{"compound": "the reaction Zn(C2H5)2* → Zn(C2H5)* + C2H5* on Ru(0001) precovered with 3.1 Me-amd per nm²", "system": "1.59 nm² cell, Me-amd: N,N'-dimethylacetamidinate", "method": "r²SCAN+rVV10//rev-vdW-DF2", "remark": "the same calculation in rev-vdW-DF2 missed its lab check on clean surfaces' barriers; the clean surface's cell may differ in width; the clean surface's value is doubtful; the top lies below the separated reactants or products", "energy of the transition state less that on the clean surface, both relative to the gas [eV]": 0.43}
{"compound": "the reaction H2O2* → 2 OH* on Rh(111) precovered with 9.9 CO per nm²", "system": "1.01 nm² cell", "method": "r²SCAN+rVV10//rev-vdW-DF2", "remark": "the same calculation in rev-vdW-DF2 missed its lab check on clean surfaces' barriers; the slab's lower magnetic state isn't used; the clean surface's value is doubtful", "energy of the transition state less that on the clean surface, both relative to the gas [eV]": -0.08}
{"compound": "H2* dissociation to 2 H* on PF3/Ir(111) at a coverage of 2.9 PF3/nm²", "system": "surface cell area 1.03 nm²", "method": "r²SCAN+rVV10//rev-vdW-DF2", "remark": "the same calculation in rev-vdW-DF2 missed its lab check on clean surfaces' barriers; a stray imaginary mode, so a lower structure may lie near; the saddle is mainly another motion than the bond's breaking; the clean surface's value is doubtful", "energy of the transition state less that on the clean surface, both relative to the gas [eV]": 0.00}